{"formula": "SiClCH3* → CH3* + SiCl* on the Si-terminated C49-TiSi2(021) surface (a < c < b)", "xc": "harmonic transition-state theory on r2SCAN+rVV10//rev-vdW-DF2", "remark": "the same calculation in rev-vdW-DF2 missed its lab check on barriers", "log10 of the forward rate constant in s⁻¹ at 200 °C": -0.4, "log10 of the forward rate constant in s⁻¹ at 300 °C": 1.8, "log10 of the forward rate constant in s⁻¹ at 400 °C": 3.4, "log10 of the backward rate constant in site⁻¹ s⁻¹ at 300 °C and unit coverages": -2.4}
{"formula": "low quartz (silicon(IV) oxide)", "case": "aluminum–arsenic defect pair (Al_Si–As_Si), charge +1, spin 1/2, about C1 symmetry, nucleus: Al with 4 O at 1.68 to 1.81 Å, part of the defect, 1.81 Å from the atom with the most spin", "xc": "r2SCAN on HSE06 geometries", "remark": "HSE06, which gave the structure, may spread the hole too far; the sign means little, as η is near 1", "²⁷Al C_Q [MHz]": -10.1}
{"formula": "S substituting for Sc at the coincidence interface of Al3Sc(111) with Ru(0001)", "case": "one solute atom per 0.87 nm², matched at 3:13 surface cells, rotated by 16.1°, Ru strained by 2.7% and 2.7%", "xc": "r²SCAN", "remark": "not checked against measurements; an idealized interface, with no sites tried inside the Ru; the conductor would break within itself first", "free-surface segregation energy from a substitutional site in bulk Al3Sc (negative if bound) (solute on the Ru fracture surface) [eV]": -3.05}
{"formula": "bare TiN(100)", "case": "reaction [CHO2]* + Ru(tmm)(CO)3 → [CHO2]Ru(tmm)(CO)2* + CO (Ru(tmm)(CO)3 = tricarbonyl(trimethylenemethane)ruthenium) at a full inhibitor layer of HCOOH (bound by HCOOH → CHO2* + ½ H2; 5.6 per nm²), 1.78 nm² cell, gas at 10 Pa", "xc": "transition-state theory on r2SCAN+rVV10", "remark": "not checked against measurements; from a constrained structure, not a true saddle; with estimated vibrations", "Arrhenius activation energy E_a with the adsorbed state as initial state, T = 250 °C [eV]": 2.35, "log10(ν / s⁻¹) of the reaction out of the adsorbed state at 250 °C": 13.2, "log10 of the surface reaction rate constant relative to the adsorbed state, k in s⁻¹, T = 250 °C": -9.5, "log10(k_−1/s⁻¹) for the reverse step at 250 °C": 8.5, "decadic logarithm of the reaction probability per incident molecule at 250 °C": -22.6}
{"formula": "hafnon (hafnium(IV) silicate)", "case": "hafnium vacancy defect (Vac_Hf), charge -1, spin 1/2, about C1 symmetry, nucleus: Hf with 8 O at 2.10 to 2.26 Å, 4.55 Å from the atom with the most spin", "xc": "HSE06", "remark": "this charge is never the stable one", "net unpaired spin inside the atomic Voronoi polyhedron [electrons]": 0.000}
{"formula": "amorphous indium gallium zinc oxide with an atomic ratio of In:Ga:Zn = 3:1:2", "case": "O atom (bonded to 2 In and 2 Zn; 3.01 Å from the defect) at an O vacancy holding one H (charge -1; as H on metal; the missing O was bonded to 2 In, 1 Ga and 1 Zn; nearest metals Ga at 1.9 Å, Zn at 1.9 Å, In at 2.1 Å, In at 2.3 Å and In at 3.7 Å)", "xc": "r²SCAN", "remark": "such values missed their lab check; a learned potential made the glass; metals trap two of the electrons, and in HSE06 such forms are almost never as stable as charge +1", "¹⁷O C_Q [MHz]": 2.24, "EFG asymmetry parameter η": 0.39}
{"formula": "wurtzite GaN co-doped with Ca (8.33% of cation sites) and Zr (8.33% of cation sites)", "case": "fully relaxed, single Ga40Ca4Zr4N48 SQS, single domain", "xc": "GGA-PBEsol", "remark": "not checked against measurements", "piezoelectric stress constant e33 [C/m2]": 1.12, "piezoelectric stress constant e31 [C/m2]": -0.46, "piezoelectric stress constant e15 [C/m2]": -0.31, "piezoelectric stress constant e31,f of a clamped thin film [C/m2]": -0.88}
{"formula": "the aqueous equilibrium [Mn(H2O)6]²⁺ + C3H2O4²⁻ ⇌ [Mn(C3H2O4)(H2O)4] + 2 H2O", "case": "ligand, in any protonation state: malonate", "xc": "r2SCAN-D4/SMD//B3LYP-D4 with no outer waters", "remark": "the same calculation in ωB97M-V/SMD missed its lab check; the method's mean absolute error on like measurements is 8.8 log units", "log stability constant (log₁₀ K) at 25 °C": 13.0}
{"formula": "short-circuited W(110)/Hf0.5Zr0.5O2(001)/W(110) capacitor with a polar Pca2_1 film", "case": "8 cation planes thick, ordered alloy, bcc W strained to fit the film, abrupt single-domain model, polarization counted from cubic fluorite, with La in place of all the outermost cations and 1/2 O removed for each outermost cation at its top interface, polarized toward the top interface, at the interface that the polarization points away from", "xc": "r2SCAN+rVV10", "remark": "not checked against measurements", "areal density of Zr(film)–W(electrode) contacts [per nm²]": 13.9, "shortest distance from a film zirconium atom to an electrode tungsten atom [Å]": 2.93, "mean separation of film Zr and electrode W atoms in contact across the interface [Å]": 3.40}
{"formula": "gaseous tantalum pentachloride (TaCl5)", "case": "Ta atom (bonded to 5 Cl), molecule in vacuo", "xc": "PBEsol ΔSCF on r2SCAN+rVV10 geometries", "remark": "its lab check passed, but lacked some of these elements; its calibration, in a metal, may not carry over; less sure for a transition metal in a compound", "tantalum 4f7/2 ionisation energy referred to the vacuum level and calibrated against one measured line [eV]": 33.25}
{"formula": "amorphous indium gallium zinc oxide with an atomic ratio of In:Ga:Zn = 2:1:3", "case": "O atom (bonded to 2 In and 2 Zn; 3.20 Å from the defect) at an O vacancy holding one H (charge -1; as H on metal; the missing O was bonded to 1 In, 2 Ga and 1 Zn; nearest metals Ga at 1.3 Å, In at 1.7 Å, Zn at 2.7 Å, Ga at 3.1 Å and Zn at 3.3 Å)", "xc": "LAK on r2SCAN geometries", "remark": "such values missed their lab check; a learned potential made the glass; metals trap two of the electrons, and in HSE06 such forms are almost never as stable as charge +1", "¹⁷O C_Q [MHz]": 2.83}
{"formula": "InP (F-43m) with Cd on 1.56% of the In sites (3.1×10²⁰ cm⁻³)", "case": "periodic array of neutral dopants, at the undoped r2SCAN+rVV10 lattice, no spin-orbit coupling", "xc": "TASK on r2SCAN geometries", "remark": "not checked against measurements", "valence band maximum relative to the Fermi level in the undoped crystal with the same hole density and a uniform neutralising background [eV]": 0.116}